Calculated properties

When the (100) surface plane of NiCuSrF6 (C2) (thickness t = 5.4 Å) is calculated with MACE-MPA-0 (machine-learned potential), the surface energy γ is 0.43 J/m^2.
We ran MACE-MPA-0 (machine-learned potential) on a neutral vacant ruthenium site (3-fold site) in RuTaB (Pmma) (supercell size: 36 atoms, reference: pure elements) and found that its E_f is 2.77 eV.
When Zr5C3N2 (C2/m) is calculated with r2SCAN+SOC, the DOS within ~0.4 eV of EF is 0.225 states/eV per atom.
When WReNb2Se8 (Cm) is calculated with rVV10, the heat of formation is -0.62 eV per atom.